First-principles data

Compound  Space group  Functional  Remark  Result
CaPd3Au2  P6/mmm  PBEsol+DMFT  -  largest paramagnetic-state d-shell local moment at long times 0.030 μ_B; maximum equal-time d-shell moment 0.592 μ_B; mass enhancement m*/m 1.037
CrGa₂Se₄  P3̄m1  PBEsol+DMFT  -  largest paramagnetic-state d-shell local moment at long times 3.996 μ_B; maximum equal-time d-shell moment 4.114 μ_B
HfRhPt  Imm2  PBEsol+DMFT  -  largest paramagnetic-state d-shell local moment at long times 0.100 μ_B; maximum equal-time d-shell moment 1.210 μ_B; mass enhancement m*/m 1.073
RuPtGaAl  F4̄3m  PBEsol+DMFT  -  largest paramagnetic-state d-shell local moment at long times 0.095 μ_B; maximum equal-time d-shell moment 1.393 μ_B; mass enhancement m*/m 1.111
Co3N  P6322  PBEsol+DMFT  -  largest paramagnetic-state d-shell local moment at long times 0.519 μ_B; maximum equal-time d-shell moment 1.554 μ_B; mass enhancement m*/m 2.070
Fe₂C  I4/mcm  PBEsol+DMFT  -  largest paramagnetic-state d-shell local moment at long times 0.966 μ_B; maximum equal-time d-shell moment 1.998 μ_B; mass enhancement m*/m 2.427
CoFBr  P2₁/m  PBEsol+DMFT  -  largest paramagnetic-state d-shell local moment at long times 2.914 μ_B; maximum equal-time d-shell moment 2.929 μ_B
Sc₂MnCo₂Sn  P3̄m1  PBEsol+DMFT  -  largest paramagnetic-state d-shell local moment at long times 3.040 μ_B; maximum equal-time d-shell moment 3.284 μ_B
In₂Ti₂O₇  C2/m  PBEsol+DMFT  -  largest paramagnetic-state d-shell local moment at long times 0.033 μ_B; maximum equal-time d-shell moment 1.196 μ_B
Fe₂Si  P3̄m1  PBEsol+DMFT  -  largest paramagnetic-state d-shell local moment at long times 2.295 μ_B; maximum equal-time d-shell moment 2.569 μ_B
MnNi₂CuN  P4/mmm  PBEsol+DMFT  not the ground state  largest paramagnetic-state d-shell local moment at long times 3.448 μ_B; maximum equal-time d-shell moment 3.621 μ_B
TiP  R3m  PBEsol+DMFT  -  largest paramagnetic-state d-shell local moment at long times 0.099 μ_B; maximum equal-time d-shell moment 1.618 μ_B; mass enhancement m*/m 1.155